Computed values

crystal & symmetry & system & theory & remark & magnetic moment [Bohr magnetons per atom] & observed \\
\hline
Al1 Ga1 Ir2 Mn2 Ti2 & P$\bar{4}$m2 & - & BLYP & - & 0.23 & - \\
Mo1 Se4 Te2 V2 & P$\bar{6}$m2 & - & HSEsol & - & 0.23 & - \\
Ba6 Ni5 O15 & R32 & under biaxial strain of -1% in the (10$\bar{1}$0) plane & r²SCAN & - & 0.08 & - \\
B2 C1 Ni2 U1 & I4/mmm & - & BEEF-vdW & - & 0.00 & - \\
Al1 Fe6 Ge2 & P$\bar{6}$2m & - & LDA & - & 1.40 & - \\
O7 Si2 V1 Zr1 & C2 & magnetic ordering: ferromagnetic & RS-DDH & - & 0.27 & - \\
Fe3 Ta2 Zr1 & P4/mmm & - & MN15-L & doubtful & 0.21 & - \\
Cr1 Nb1 O6 Sr2 & Fm$\bar{3}$m & magnetic ordering: ferromagnetic & LDA+U & - & 0.30 & - \\
Co4NiSi5 & P4/m & - & HSE06 & - & 0.29 & - \\
D019 WCo$_3$ & - & biaxially strained by +2.4% in the (0001) plane, cell otherwise fixed & HSE06 & - & 0.98 & - \\
Gd2 Mo1 O6 & I$\bar{4}$2m & at 16 GPa & PBEsol+SOC & - & 1.55 & - \\
HfTiRhCu3 & P4mm & on the lattice of HfTiRhAu3 & LDA & - & 0.04 & - \\
Ge2 Np1 Pd2 & I4/mmm & - & BEEF-vdW & - & 0.83 & - \\
Co3 Ge1 & Fm$\bar{3}$m & - & r²SCAN & - & 1.10 & - \\
Co2 Mn1 Ni1 & I$\bar{4}$m2 & - & HSE12 & - & 2.00 & - \\
Fe1 Pt3 & R$\bar{3}$m & - & r²SCAN & - & 1.01 & Fe1 Pt3 (disordered, Fm-3m): saturation moment per atom 1 μB (disordered by plastic deformation, 24.9 at.% Fe) \\
Fe1 N1 Sc3 & Pm$\bar{3}$m & - & LDA & - & 0.20 & - \\
Na2CoF2Cl2 & C2/m & spins up-down-up-down & GGA-PBEsol & - & 0.00 & - \\
Fe5PdNi6 & Cmmm & -3% uniaxial strain along [100] & r²SCAN & - & 1.56 & - \\
Ag1 Cs1 Np1 S3 & Cmcm & biaxially strained by +3.6% in the (001) plane, cell otherwise fixed & vdW-DF2 & - & 0.50 & - \\
Al1 Co2 Ta1 & P4/mmm & in the Ti$_2$TaAl lattice & GGA-PBEsol & - & 0.46 & unstrained Al1 Co2 Ta1 (phase not stated): saturation moment per atom 0.375 μB (at 4.2 or 5 K) \\
Fe2Pt3Pd7 & C2/m & on the lattice of Fe2Pt3Ni7 & r²SCAN+rVV10 & - & 0.78 & - \\
lanthanum chromate(V) & I4$_1$/a & alternating spin-up and spin-down (001) planes & PBEsol+SOC & - & 0.00 & - \\
ScMnNi4 & F-43m & - & GGA-PBEsol & - & 0.88 & - \\
FeAl & Pm-3m & +1% uniaxial strain along [110] & r²SCAN+SOC & - & 0.40 & - \\
Cu1 In2 Mn1 S4 & Pmm2 & - & HSE06 & - & 0.55 & - \\
Fe2 Pd2 Pt3 & C2/m & 120° spiral spin structure & AM05 & - & 0.00 & - \\
Na2ScCrO4 & P2/m & - & optB88-vdW & - & 0.38 & - \\
Ni3 Zn1 & I4/mmm & - & r²SCAN & - & 0.30 & - \\
Co1 V1 & Pm$\bar{3}$m & - & SCAN & - & 0.99 & - \\
Hf1 O8 Ti2 V1 & C222 & under biaxial strain of +1.6% in the (100) plane & HSE06 & - & 0.08 & - \\
Co1 Ni2 Ti1 & P4/mmm & under biaxial strain of -1% in the (001) plane & GGA-PBEsol & - & 0.18 & - \\